| Crystal | Case | Functional | Mean bond length from V to the ligand's O on N [Å] | Mean bond length from V to oxo [Å] | Mean bond length from V to water [Å] | Number of hydrogen bonds donated to the outer waters | Number of hydrogen bonds accepted from the outer waters |
|---|---|---|---|---|---|---|---|
| aqueous [VO(NH2OH)(H2O)4]²⁺ | octahedral, doublet, ligand bound by 1 O on N, protonated at amine N; ligand, in any protonation state: hydroxylamine | B3LYP-D4/C-PCM with 12 explicit outer waters | 2.021 | 1.586 | 2.110 | 9 | 3 |